FeB-type YNi (Pnma), at 5 GPa / WC / computed band gap: 0.00 eV
C2 Mo1 Ta1 (R-3m, No. 166) / DFT-PBE / density of states within about 0.2 eV of the Fermi level: 0.438 states/eV per atom / mean Fermi velocity: 5.861 10⁵ m/s
Ga1 N2 Sc1 (C2, No. 5), fixed ScInN2 cell / r2SCANh / computed band gap: 2.16 eV
cubic spinel Mn3O4 (Fd-3m) / SevenNet-0 (machine-learned potential) / lowest optical phonon at the zone centre (negative if imaginary): -271.3 cm⁻¹
Co1 Ni3 Pd1 Pt3 (Pmm2, No. 25) / PW91 / magnetic moment: 0.68 μB/atom
N5 Nb3 Ta2 (C2/m, No. 12) / DFT-r2SCAN / lattice constant a: 10.43 Å / lattice constant b: 3.064 Å / lattice constant c: 7.670 Å / density: 10.96 g/cm³ / mean distance to the nearest neighbour: 2.156 Å / β of the conventional cell: 118.5 °
Se2 Sn1 Te2 Zr1 (P2/m, No. 10) / rVV10 / density of states within about 0.2 eV of the Fermi level: 0.389 states/eV per atom
Ag2 Hg1 O4 Si1 (Pc, No. 7), [010] axis strained uniaxially by +0.8% / DFT-PBEsol / longest distance from Hg to its first shell of neighbours: 2.372 Å / mean transverse strain: -0.362 %